First-principles data

formula, space group, functional, effective hole mass along the crystallographic c axis [m_e], hole effective mass along the a axis [m_e], mh* along b [m_e]
orthorhombic PuAgBaSe3, Cmcm, r2SCAN+rVV10, 0.53, 0.96, 2.3